DFT results

When the 12 Ga atoms in a-GaZnO (Ga:Zn = 1:5) (defect-free, quenched sample 3) is calculated with HSE06 on r2SCAN geometries (remark: such values missed their lab check; a learned potential made the glass), the ⁷¹Ga C_Q magnitude averaged over all sites is 14.9 MHz and the site-averaged magnitude of the ⁷¹Ga NMR quadrupolar coupling C_Q (11 sites with 4 O in the first coordination shell) is 15.4 MHz.

When the 12 Ga atoms in amorphous multicomponent oxide with In, Ga and Zn cations in a mole ratio of 2:1:3 (defect-free, quenched sample 7) is calculated with r²SCAN (remark: such values missed their lab check; a learned potential made the glass), the ⁷¹Ga C_Q magnitude averaged over all sites is 16.0 MHz and the site-averaged magnitude of the ⁷¹Ga NMR quadrupolar coupling C_Q (11 sites with 4 O in the first coordination shell) is 15.7 MHz.